- Ga5PAs2Sb2 [No. 44]: DFT (PBEsol) E_f -0.21 eV atom⁻¹
- NaLiHgF6 [P312]: DFT-LDA E_f -2.03 eV atom⁻¹
- Cd2Sn2As2PSb [C2]: optB88-vdW E_f -0.07 eV atom⁻¹
- YCuZn [No. 63]: WC (remark: doubtful: it includes the strain energy of another functional's geometry) E_f -0.32 eV atom⁻¹
- Ga5Al3As8 [P3m1]: DFT-LDA E_f -0.38 eV atom⁻¹
- Cu2ScGaS4 [No. 82]: SCAN (remark: doubtful: it includes the strain energy of another functional's geometry) E_f -1.03 eV atom⁻¹
- ZrWV4 [No. 216]: MACE-MPA-0 (machine-learned potential) E_f -0.01 eV atom⁻¹
- BaOCl [C2/m]: MACE-MPA-0+D3(BJ) (machine-learned potential) E_f -2.41 eV atom⁻¹
- Ge5Si3 [No. 6]: MACE-MPA-0 (machine-learned potential) E_f 0.02 eV atom⁻¹
- YSc2In3Se6 [No. 12]: DFT-LDA (remark: doubtful: it includes the strain energy of another functional's geometry) E_f -1.20 eV atom⁻¹
- RbNaZnF6 [No. 149]: r2SCAN meta-GGA (remark: doubtful: a missing or small moment may come from starting with too little spin, or none) E_f -2.11 eV atom⁻¹
- MgCd2O3 [No. 9]: DFT (PBEsol) E_f -1.55 eV atom⁻¹